First-principles data

Ti2Rh2ZnGa (C2/m) was studied in PBEsol (remark: doubtful: two programs disagree under PBEsol), where its RI at 589 nm equals 3.435.